DFT results

According to r²SCAN+SOC, InGaAl₅As₇ (R3m) (remark: doubtful: it includes the strain energy of another functional's geometry) has a ΔHf of -0.6 eV per atom.
At the r²SCAN+D3(BJ) level, Mo₂SSeTe₂ (P3m1) shows a B0 of 48 GPa.